Simulation summary

Task: estimate the r2SCAN meta-GGA result for As1 Cd1 Na1 (Pnma).
Answer: modulus of rigidity 22.6 GPa, Young's modulus of elasticity 58.0 GPa, negative ratio of transverse to axial strain 0.28, calculated density 5.14 g/cc, incompressibility K 43.9 GPa and universal anisotropy 0.42

Task: estimate the r2SCAN meta-GGA result for Cu1 Hf4 Pd1 (Cmmm).
Answer: modulus of rigidity 57.1 GPa, Young's modulus of elasticity 150 GPa, negative ratio of transverse to axial strain 0.31, calculated density 12.9 g/cc, incompressibility K 135 GPa and universal anisotropy 0.62